{"compound": "fluorine-assisted abstraction HCOOH* + F* → HCOO* + HF* on Mo(321) precovered with 10.8 F per nm²", "system": "1.11 nm² cell", "method": "harmonic transition-state theory on rev-vdW-DF2", "remark": "this method missed its lab check on clean surfaces' barriers", "200 °C forward rate constant per site at unit coverages, log10(k/s⁻¹)": 5.3, "300 °C forward rate constant per site at unit coverages, log10(k/s⁻¹)": 6.5, "400 °C forward rate constant per site at unit coverages, log10(k/s⁻¹)": 7.3, "log10 of the backward rate constant in site⁻¹ s⁻¹ at 300 °C and unit coverages": 6.5}
{"compound": "tantalum nitride (Ta3N5)", "space_group": "Cmcm, No. 63", "system": "Ag atom occupying a Ta lattice site (Ag(Ta)), on the 8f site with 6 N neighbours at a mean 2.09 Å", "method": "r²SCAN", "Q_Bader(Ag), q = +4 [e]": 0.95, "Q_Bader(Ag), q = +2 [e]": 0.54, "Q_Bader(Ag), q = -3 [e]": 0.79, "Q_Bader(Ag), q = -4 [e]": 0.57}
{"compound": "gaseous MoCl", "system": "name: molybdenum monochloride", "method": "G0W0@ωB97X-D3(BJ)//ωB97X-D3(BJ)", "remark": "not checked against measurements", "electron binding energy of occupied level 1, numbered downward from the highest with degenerate levels taken together [eV]": 8.2, "electron binding energy of occupied level 2, numbered downward from the highest with degenerate levels taken together [eV]": 8.4, "electron binding energy of occupied level 3, numbered downward from the highest with degenerate levels taken together [eV]": 9.1, "electron binding energy of occupied level 4, numbered downward from the highest with degenerate levels taken together [eV]": 10.8, "electron binding energy of occupied level 5, numbered downward from the highest with degenerate levels taken together [eV]": 11.4, "electron binding energy of occupied level 6, numbered downward from the highest with degenerate levels taken together [eV]": 11.7}
{"compound": "interstitial fluorine at the coincidence interface of B20-structure CoSi(001) and Ti(0001)", "system": "one solute atom per 1.15 nm², matched at 6:15 surface cells, rotated by 0°, Ti strained by 3.4% and -0.5%", "method": "RPBE", "remark": "the same calculation in r2SCAN missed its lab check; an idealized interface, with no sites tried inside the Ti; the partner has distorted; a lower, rearranged form isn't counted; the interface was relaxed in a higher electronic state; the conductor would break within itself first", "Rice-Wang ΔW_sep per solute, solute retained on the cleaved Ti surface (< 0 embrittling) [eV]": -2.07}